Calculated properties

[transition-state theory on HSE06-D3(BJ)//r2SCAN+rVV10] alpha-cristobalite SiO₂ (101) surface, single silanol coverage 4.9 /nm², reaction O-Co(iPr-amd)* + H2S → O-Co(SH)* + HiPr-amd (co-reactant's ligand exchange; following O-H* + Co(iPr-amd)2 → O-Co(iPr-amd)* + HiPr-amd; the grafted Co is bonded to one O and one OH of the surface; iPr-amd = N,N'-diisopropylacetamidinato), 1.63 nm² cell (remark: r2SCAN+rVV10 missed its lab check on barriers; the products lie above the transition state; the reference surface isn't in its lowest form; the reference surface relaxed to a lower form): base-10 logarithm of the per-site rate (s⁻¹, per free site) of barrier crossing from the gas at 1 Torr and 300 °C = 4.8, base-10 logarithm of the per-site rate (s⁻¹, per free site) of barrier crossing from the gas at 1 Torr and 400 °C = 4.3, log10(k/s⁻¹) from the adsorbed state at 100 °C = 10.6, log10(k/s⁻¹) from the adsorbed state at 200 °C = 10.8, log10(k/s⁻¹) from the adsorbed state at 300 °C = 11.0, log10(k/s⁻¹) from the adsorbed state at 400 °C = 11.1